Computed values

shorted capacitor of tetragonal (P42/nmc) ZrO2 (100) between RuAl(110) electrodes, 8 cation planes thick, clamped to the polar phase's lattice, pseudocubic indices, fourfold axis in the plane along the polar phase's long axis, CsCl-type RuAl strained to fit the film, abrupt single-domain model by spin-polarized r²SCAN+rVV10 on geometries relaxed without spin (remark: not checked against measurements) → total energy referenced to the corresponding polar-phase capacitor 24 meV per formula unit
β-Si3N4(0001) surface terminated with 6.0 F and 6.0 NH per nm², ligand transfer F* + SOCl2 → Cl* + SOFCl, which hands Cl to a top Si atom (originally bonded to 3 N and 1 F), periodic surface cell, 1.50 nm² in area by RPBE//r²SCAN+rVV10 (remark: not checked against measurements) → adsorption energy of the unreacted molecule (negative = exothermic) 0.23 eV, reaction energy ΔE = E(separated products) − E(separated reactants) 0.71 eV, reaction energy to the adsorbed products, referenced to the separated reactants, excluding desorption 0.99 eV, desorption energy of the gaseous reaction product -0.28 eV
RuSi (Pm-3m), vanadium diffusion by exchange with a vacancy, on the Ru sublattice, in a pair with one Ru vacancy by r2SCAN → net Bader charge of the V atom in the transition state 0.72 e, μ(V) at the transition state 0 Bohr magnetons, relaxation volume ΔV_rel at the transition state 1.9 Å3, shortest V-Si interatomic distance at the saddle point 2.44 Å, shortest V-Ru interatomic distance at the saddle point 2.94 Å
ordered Hf0.5Zr0.5O2 (Pc), C_O–Sc_Hf pair, polar orthorhombic phase, Hf and Zr in alternate (001) planes, charge +1, on the O site with 2 Hf at 2.04 to 2.13 Å and 1 Zr at 2.17 Å, atom: O with 1 C at 1.44 Å, 1 Sc at 2.14 Å and 2 Zr at 2.15 to 2.49 Å, 1.4 Å from the defect by PBEsol ΔSCF on r²SCAN geometries (remark: such values missed their lab check; the ground state's spin is unsure) → O 1s core-level shift relative to the same site in the perfect crystal 1.72 eV, O 1s BE shift referenced to the mean over O sites in the pristine host 1.50 eV
HfO2 (Pca21), Y on Hf's site next to interstitial H, charge -1, spin 1/2, about C1 symmetry, nucleus: O with 1 H at 1.53 Å, 2 Hf at 2.07 to 2.14 Å and 1 Y at 2.19 Å, 1.53 Å from the atom with the most spin by HSE06 (remark: this charge is never the stable one; the electron may be partly the host's own) → N_p↑ − N_p↓ in the atom's PAW sphere 0.221 electrons
amorphous indium zinc oxide with an atomic In:Zn ratio of 1:3, In atom (bonded to 5 O; 3.39 Å from the defect) at interstitial H (charge -1; as a hydroxyl; nearest metals In at 2.4 Å, In at 2.5 Å, Zn at 2.6 Å, Zn at 2.8 Å and In at 3.0 Å) by r2SCAN (remark: not checked against measurements; a learned potential made the glass; it may ionize in a larger cell; metals trap two of the electrons, and in HSE06 such forms are almost never as stable as charge +1; without the cell's charged background, about 0.2 eV higher per unit of positive charge; with the core hole its sign may differ) → initial-state contribution to the In 1s binding energy shift from the average over In atoms in the defect-free film -0.37 eV, initial-state ΔBE(In 1s) vs. the same atom without the defect -0.03 eV
reaction Co(acac)2* → Co(CH3C(O)CHC(CH2)O)(acac)* + H* on Al/Co-terminated CoAl(110), acac: acetylacetonate by optB88-vdW//rev-vdW-DF2 (remark: the same calculation in rev-vdW-DF2 missed its lab check; the program warned about an electronic state) → activation energy from the adsorbed reactant 0.58 eV
HfO2 (amorphous) on WSe2 (monolayer), Hf atom (bonded to 4 O at 1.94 to 2.01 Å and 1 Se at 3.15 Å; 4.6 Å from the defect's centre; 1.4 Å into the amorphous HfO2 from the interface) at an O vacancy with added H (charge +3; 0.9 Å into the amorphous HfO2 from the interface) in a stack by HSE06 on HSE06+D3(BJ) geometries (remark: one small model of the interface; includes a wider rearrangement of the stack; an unsure alignment; atoms move off their sites; the passivant doesn't stay bonded at the defect) → IAO atomic charge of hafnium in the electronic ground state 1.51 e
the gas-phase dissociative ionization e⁻ + C2F5CH=CH2 → C2F5⁺ + C2H3 + 2 e⁻, parent molecule: 3,3,4,4,4-pentafluoro-1-butene by CCSD(T)//ωB97X-D3(BJ) → thermochemical onset at 0 K 13.83 eV
diamond(111), with one H on each top C atom, after replacing 4.6 H per nm² by F, removal of one surface atom as CF(g), periodic surface cell, 0.88 nm² in area by RPBE//r²SCAN+rVV10 (remark: not checked against measurements; an upper bound) → E_removal (easiest site found, any ligands from the surface) 8.85 eV
hafnon (HfSiO4), point defect Si_Hf, total magnetization (μB): 0 for q = 0, 1 for q = -1 by HISS (remark: such values missed their lab check) → PL band width W(0 K) for hole capture by the -1 state 0.51 eV
rutile GeO2 (P42/mnm) with W at 4.17% of the Ge positions and a dopant density of 1.5 × 10²¹ /cm³, periodic neutral doping, host r2SCAN lattice, site symmetry 2/m 2/m 2/m, without spin-orbit coupling by TASK on r²SCAN geometries (remark: the same calculation in HSE06 missed its lab check; another form is close in energy, and other methods may prefer it; other states lie between the host-like edges) → calculated change in the gap between the host-like VBM and CBM on doping 0.196 eV
amorphous mixed oxide of indium, gallium and zinc in the atomic proportions 3:1:1, Ga atom (neighbours O at 1.86, 1.88, 1.95, 1.97 and 2.12 Å; nearest metal In at 2.97 Å; 2.2 Å from the defect) at an O vacancy (charge +2; the missing O was bonded to 1 In and 2 Ga; nearest metals Ga at 2.1 Å, Ga at 2.2 Å, In at 2.8 Å, In at 3.4 Å and In at 3.5 Å) by r2SCAN (remark: such values missed their lab check; a learned potential made the glass) → ⁷¹Ga quadrupole coupling C_Q (eQV_zz/h) 20.5 MHz, EFG tensor asymmetry 0.51
F⁻ attack on the germanium model cluster GeH2(GeH3)-GeH3 with Ge–Ge bond rupture in aqueous solution, 1 explicit waters beyond the reactants, c(etchant) = 1 mol/L, direct, no adduct by ωB97M-V/C-PCM//B3LYP-D4 (remark: this method missed its lab check; with so few waters the separated reactants lie too high, so the etchant seems too reactive) → Gibbs free energy of the reactant complex relative to the separated reactants at 25 °C 31.1 kJ mol⁻¹, Gibbs energy with respect to the infinitely separated reactants of the intermediate with the bond cleaved and a new group attached to the centre at 25 °C 100.6 kJ mol⁻¹, Gibbs free energy of TS2 (Ge–O bond formation with H transfer) relative to the separated reactants at 25 °C 112.3 kJ mol⁻¹, ΔG of the product complex vs. separated reactants (25 °C) 47.7 kJ mol⁻¹
substitutional F on the O site in amorphous In-Zn-O (In:Zn = 5:1), O site with d(O–Zn) = 2.07 Å and d(O–In) = 2.16, 2.19, 2.33 Å in the defect-free cell, ε_F at CBM, μ = ½E(F2) and ½E(O2) by HSE06 (remark: a learned potential made the glass; not checked against measurements; one site in one model; includes a lasting rearrangement of the glass) → defect formation energy, q = +1 -1.62 eV
clean (110) face of rutile GeO2, recoil ejection of Ge from the surface, kick along the outward normal to the Ge atom, which has 6 Ge-O bonds to the surface and lies 1.09 Å below the highest atom, 1.07 nm² cell at 0 K, one trajectory after a recoil of 9.053 eV, the departing fragment being the kicked atoms with any ligands that hung on them, less any that have broken away by r²SCAN molecular dynamics (remark: may be off, as the trajectory didn't conserve energy well) → kinetic energy of the departing fragment along the surface normal at t = 195.11 fs 0.49 eV
a single W adatom on Mo(110) with Ag in a quarter of its top layer by transition-state theory on r²SCAN+rVV10 (remark: not checked against measurements; the adatom is metastable, as it's lower once it enters or rearranges the surface; the added element's arrangement is assumed; the prefactor is assumed, and may be tenfold off) → rate per path of the adatom exchange mechanism with a surface-layer atom at 25 °C 1.6e-17 s⁻¹, rate per path of the adatom exchange mechanism with a surface-layer atom at 100 °C 1.2e-11 s⁻¹, rate per path of the adatom exchange mechanism with a surface-layer atom at 250 °C 5.8e-05 s⁻¹, rate per path of the adatom exchange mechanism with a surface-layer atom at 400 °C 0.29 s⁻¹
the aqueous cleavage of the Si-N bond of Si(NH2)2(OH)-N(SiH3)2 (a cluster model of silicon nitride) by HO2⁻ (keeping its O-O bond), 3 further explicit waters, etchant at 1 mol/L, associative path by ωB97M-V/SMD//B3LYP-D4 (remark: this method missed its lab check; ωB97M-V's Si-N barriers are far below those from measured etch rates) → gas-phase electronic energy component of the Gibbs free energy of activation at 25 °C 14.8 kJ mol⁻¹, continuum solvation contribution to the Gibbs energy of activation at 25 °C -23.1 kJ mol⁻¹, zero-point energy contribution to the Gibbs free energy of activation at 25 °C 12.9 kJ mol⁻¹, thermal enthalpy contribution to the Gibbs free energy of activation at 25 °C -1.1 kJ mol⁻¹, −TΔ‡S (25 °C) 52.5 kJ mol⁻¹
AlN, point defect Mo_Al, charge +1, spin 1, about C3v symmetry, nucleus: N with 4 Al at 1.87 to 1.90 Å, 4.27 Å from the atom with the most spin, mean of 6 alike by PBEsol on HSE06 geometries → ¹⁴N isotropic hyperfine coupling constant 0.47 MHz, ¹⁴N anisotropic hyperfine constant b (A∥ = a + 2b) 0.11 MHz, C_Q(¹⁴N) -0.06 MHz, net unpaired spin inside the atomic Voronoi polyhedron 0.002 electrons
the gas-phase dissociative ionization e⁻ + Hf(NMe2)3(SMe) → Hf(NMe2)3 + SMe⁺ (rearranged) + 2 e⁻ by PBE0-D3(BJ)//ωB97X-D3(BJ) (remark: not checked against measurements) → thermochemical onset at 0 K 12.02 eV
α-cristobalite SiO2(101) with 4.9 single silanols per nm², reaction O-SiMe2(OMe)* + H2O → O-SiMe2(OH)* + MeOH (co-reactant's ligand exchange; following O-H* + SiMe2(OMe)2 → O-SiMe2(OMe)* + MeOH; the grafted Si is bonded to one O of the surface), 1.63 nm² cell by transition-state theory on HSE06-D3(BJ)//r²SCAN+rVV10 (remark: r2SCAN+rVV10 missed its lab check on barriers; a higher saddle may lie on the way) → log10 of the gas-surface reaction rate per available site (s⁻¹) at a reactant partial pressure of 1 Torr and 100 °C -7.5, log10 of the gas-surface reaction rate per available site (s⁻¹) at a reactant partial pressure of 1 Torr and 200 °C -5.7, log10 of the gas-surface reaction rate per available site (s⁻¹) at a reactant partial pressure of 1 Torr and 300 °C -4.5, log10 of the gas-surface reaction rate per available site (s⁻¹) at a reactant partial pressure of 1 Torr and 400 °C -3.7, lg(k/s⁻¹) for passage over the barrier from the adsorbed state at 100 °C -6.3, lg(k/s⁻¹) for passage over the barrier from the adsorbed state at 200 °C -2.5
amorphous MgSiO3, reaction Si-O + H2 → Si-H + H-O of one molecule with one Si-O bond, mean over 3 typical bonds by r²SCAN+rVV10 (remark: barely checked against measurements; a learned potential made the glass; probably about 0.2 eV too low, to judge by coupled cluster on molecules; the search is unsure in glasses with a metal; at some sites a higher saddle may lie on the way; at some sites it includes the molecule's move from another atom, where it may react more easily) → ΔE‡ relative to the molecule's lowest minimum beside the bond 2.06 eV
saddle-point configuration for an inward F hop at the Ti(0001) surface, 1.9 F atoms per nm², between the lowest-energy surface and subsurface (depth ≤ 2.15 Å) sites by rev-vdW-DF2 (remark: magnetic, but relaxed without spin) → smaller of the two fluorine normal-mode frequencies transverse to the reaction path with the host immobilized 246 cm^-1, vibrational wavenumber of F in the frozen host (upper of two modes normal to the path) 409 cm^-1
rutile SnO2 (P42/mnm), point defect Cu_Sn, charge 0, spin 3/2, about C2v symmetry, nucleus: O with 1 Cu at 2.08 Å and 2 Sn at 2.22 Å, 2.08 Å from the atom with the most spin by r²SCAN on HSE06 geometries (remark: the ground state is unsure) → ¹⁷O quadrupole coupling constant -7.61 MHz, net unpaired spin inside the atomic Voronoi polyhedron 0.771 electrons